{"formula": "gas-phase ligand-exchange reaction Ta(CH3O)2(CH3)3 + Al(CH3)3 → Ta(CH3O)(CH3)4 + Al(CH3O)(CH3)2", "xc": "ωB97M-V//ωB97X-D3(BJ)", "remark": "not checked against measurements", "reaction enthalpy at 298 K [kJ/mol]": 56.5, "Gibbs energy of reaction at 100 °C and 1 bar [kJ/mol]": 53.1, "Gibbs energy of reaction at 200 °C and 1 bar [kJ/mol]": 51.3, "Gibbs energy of reaction at 300 °C and 1 bar [kJ/mol]": 49.3, "Gibbs energy of reaction at 400 °C and 1 bar [kJ/mol]": 47.2}
{"formula": "α-quartz SiO2", "sg": "P3221", "case": "C on O's site next to S on O's site, charge +1, spin 1/2, about C1 symmetry, nucleus: O with 2 Si at 1.60 to 1.62 Å, 2.73 Å from the atom with the most spin", "xc": "r2SCAN on HSE06 geometries", "remark": "in a test radical the isotropic part was over 25% off the all-electron value", "isotropic ¹⁷O hyperfine coupling a [MHz]": -23.8, "axial ¹⁷O hyperfine coupling b (A∥ = a + 2b) [MHz]": -3.55}
{"formula": "gallium zinc oxide (amorphous, 1 Ga per 5 Zn)", "case": "Zn atom (bonded to 4 O and 1 H; to 4 O without the defect; 1.76 Å from the defect) at an O vacancy with one H 2.3 Å away (charge -1; as H on metal; the missing O was bonded to 2 Ga and 1 Zn; the metals nearest to the vacant site are Ga at 1.6 Å, Ga at 1.8 Å, Zn at 2.5 Å, Zn at 2.9 Å and Zn at 3.3 Å)", "xc": "LAK on r2SCAN geometries", "remark": "such values missed their lab check; a learned potential made the glass; metals trap two of the electrons, and in HSE06 such forms are almost never as stable as charge +1; the sign means little, as η is near 1", "quadrupole coupling C_Q of ⁶⁷Zn [MHz]": 15.7}
{"formula": "bilayer of GaSe-type Ga2SSe (S-Ga-Ga-Se from the bottom) on HfS2 in AbC BaaB stacking", "case": "atomic planes listed from the bottom, A/B/C for anions, layers strained to share one in-plane unit cell", "xc": "HSE06 on r2SCAN+rVV10 geometries", "remark": "not checked against measurements", "calculated band gap [eV]": 1.65}